mTASK run on Ca₂CdZnTe₂Se₂ (Pmm2) (remark: doubtful) finished: hole mass (harmonic mean over directions) = 1.476 m_e
r2SCAN+SOC run on strontium magnesium phosphide (SrMg₅P₄) (P3̄m1) finished: hole mass (harmonic mean over directions) = 0.364 m_e